We ran optB88-vdW on the (110) surface of tetragonal LaC2 (I4/mmm) (16.5 Å film) (remark: doubtful: it includes the strain energy of another functional's geometry) and found that its γ_surf is 0.9 J/m^2.
We ran PET-OMAD-S (machine-learned potential) on rhombohedral GeBiTe₂ (R3̄m) and found that its mean atomic volume is 29 Å³/atom.
When a (111) slab of fluorite-type NiSi₂ (film 9.3 angstroms in thickness) is calculated with PBEsol, the electron work function is 4.5 eV. In the lab, NiSi2 (Fm-3m) shows a work function of 5.03 eV.
When Zr2AlN (P63/mmc) is calculated with AM05, the mean density of states in a window of roughly ±0.4 eV centred on EF is 0.376 states/eV per atom.
When a neutral Mg interstitial in tetragonal MgO (P4₂/mnm) (supercell of 32 atoms) is calculated with HSE06@PBE, the calculated max. energy gap near EF is 3.940 eV and the calculated highest occupied to lowest unoccupied eigenvalue gap is 1.140 eV. Measurements on undoped MgO (Fm-3m) find a band gap of 7.6 eV.
When neutral antisite Sn on the Ge sublattice (site 2 of 2) in orthorhombic ordered Sn₀.₂₅Ge₀.₅Si₀.₂₅O₂ (Pmmm) (36-atom host supercell, chemical potentials taken from the elemental phases) is calculated with MACE-MPA-0 (machine-learned potential), the formation energy is 0.7 eV.
We ran SevenNet-l3i5 (machine-learned potential) on monoclinic TaWMoAs₂P (Cm) and found that its formation energy from the elements is -0.4 eV/atom.
We ran r2SCAN on a (010) slab of orthorhombic Ti₃MoN₂ (Imm2) (film 4.2 angstroms in thickness) and found that its electron work function is 3.3 eV.
We ran PBE+D3(BJ) on a (0001) slab of α-quartz GeO₂ (film 9.6 angstroms in thickness) and found that its electron affinity χ is 4.7 eV.
When GeSi2N4 (R3m) is calculated with LDA, the mean atomic volume is 9 Å³/atom.
When a (110) slab of tetragonal RuNiCu (I4mm) (film 5.5 angstroms in thickness) is calculated with r2SCAN, the mean density of states in a window of roughly ±0.2 eV centred on EF is 1.423 states/eV per atom.
We ran PET-OMat-S (machine-learned potential) on a 2D sheet of monoclinic MnNiCl₂I₂ (Cm) (1 monolayer) (remark: doubtful: it includes the strain energy of another functional's geometry) and found that its formation energy from the elements is -0.7 eV/atom.
We ran PBE on In substituting for Hf (site 2 of 2) in Hf2TiVO8 (Pm) (1 in 4) and found that its lattice constant a is 6.113 angstrom, its b-axis length is 3.810 angstrom, its c-axis lattice parameter is 9.515 angstrom and its mean dopant-site bond length (CN = 5) is 2.137 angstrom.
When TiNiSi2 (Pmmn) is calculated with PBEsol, the lattice constant a is 3.843 angstrom, the b-axis length is 5.593 angstrom, the c-axis lattice parameter is 4.844 angstrom, the crystallographic density Dx is 5.191 g/cm³, the mean NN distance is 2.370 angstrom and the shortest nearest-neighbor distance is 2.294 angstrom.
When a (112̄0) slab of trigonal InGa₂As₂Bi (P3m1) (film 6.4 angstroms in thickness) is calculated with PBE, the ionization energy is 4.7 eV.
When a neutral In-site vacancy in cubic ordered Al₀.₇₅In₀.₂₅N (P4̄3m) (supercell of 32 atoms) is calculated with PBEsol, the net spin magnetic moment per cell is 3 μB and the largest local magnetic moment (spin contribution) is 0.229 μB.
We ran PBEsol on a neutral Fe interstitial in cubic Fe (Fm3̄m) (supercell of 27 atoms) (remark: doubtful) and found that its largest local magnetic moment (spin contribution) is 1.812 μB.
When a Se atom occupying an As lattice site (site 2 of 2) in rhombohedral Ga₇As₄Sb₃ (R3) (substituted fraction x = 1/8) is calculated with PBE, the lattice constant a is 11.19 angstrom, the c-axis lattice parameter is 10.34 angstrom, the mean dopant-site bond length (CN = 4) is 2.625 angstrom and the ΔV/V (per-atom volumes) is 1.286 %.
When a (100) slab of orthorhombic FeNiB₂ (Pmn2₁) (film 7.7 angstroms in thickness) is calculated with PBE (remark: doubtful), the mean NN distance is 1.937 angstrom, the separation of the film's two opposite outermost atomic planes is 6.184 angstrom and the shortest nearest-neighbor distance is 1.789 angstrom.
When a Bi atom occupying a Sn lattice site in half-Heusler ScAuSn (substituted fraction x = 1/8) is calculated with PBE (remark: doubtful: it includes the strain energy of another functional's geometry), the energy of substitution is 0.8 eV.
We ran PW91 on a (001) slab of orthorhombic ZrPtSi (Pnma) (film 11.4 angstroms in thickness) (remark: doubtful: it includes the strain energy of another functional's geometry) and found that its γ_surf is 2.4 J/m^2.
When a (110) slab of AlSb (film 8.7 angstroms in thickness) is calculated with MACE-MPA-0+D3(BJ) (machine-learned potential), the γ_surf is 0.7 J/m^2.
When a (110) slab of tetragonal NbNO (I4₁md) (film 7.0 angstroms in thickness) is calculated with LAK (remark: doubtful: it includes the strain energy of another functional's geometry), the γ_surf is 1.6 J/m^2.
We ran PBEsol on rhombohedral ordered ZnS₀.₂Se₀.₄Te₀.₄ (R3m) and found that its electron band mass is 0.09 m₀.